crystal, symmetry, theory, result
Sr3Ga2O6, "I4/mmm, no. 139", r2SCAN meta-GGA, nearest neighbours (Ga–O) 1.87 Å; nearest neighbours (Sr–O) 2.46 Å
Pt2CrS6, "C2/m, no. 12", r2SCAN+rVV10, nearest neighbours (Cr–S) 2.38 Å; nearest neighbours (Pt–S) 2.38 Å